Calculated properties

| compound | symmetry | method | result |
|---|---|---|---|
| AlMnSr<sub>2</sub>O<sub>6</sub> | Fm-3m | r²SCAN+U | ΔE<sub>f</sub> -2.75 eV per atom |
| La2AuIn | Fm-3m | r2SCAN | La–Au nearest-neighbor distance 3.36 angstrom; La–In nearest-neighbor distance 3.36 angstrom |
| Na2CuAlF7 | Imma | r2SCAN | effective electron mass in the a direction 8.3 m_e; b-axis electron effective mass 8.3 m_e; electron effective mass along [001] 18 m_e |
| RuCo<sub>4</sub>Hf<sub>5</sub> | P4/mmm | r2SCAN | N(E<sub>F</sub>) with SOC 0.38 per eV per atom; cohesive energy including spin-orbit coupling 5.98 eV per atom |
| Zn<sub>6</sub>Rh<sub>5</sub> | Immm | r2SCAN | stiffness coefficient c<sub>44</sub> 78.4 GPa; stiffness coefficient c<sub>55</sub> 38.8 GPa; stiffness coefficient c<sub>66</sub> 82.7 GPa |
| TaLi<sub>3</sub>O<sub>4</sub> | C2/m | r2SCAN | b-axis hole mass m<sub>h</sub>,b 0.77 m_e; hole effective mass along a direction 22° from [101] 1.7 m_e; hole effective mass along a direction 13° from [10−1] 15 m_e |
| PdFe<sub>2</sub>CsCl<sub>8</sub> | C2/m | r²SCAN+U+rVV10 | mean net atomic charge of Cs from Bader analysis 0.90 e; mean net atomic charge of Fe from Bader analysis 1.58 e; mean net atomic charge of Pd from Bader analysis 0.61 e; mean net atomic charge of Cl from Bader analysis -0.58 e |
| CuCs<sub>2</sub>Br<sub>4</sub> | P4/mmm | r²SCAN+rVV10 | electron eff. mass (ab plane) 26 m_e |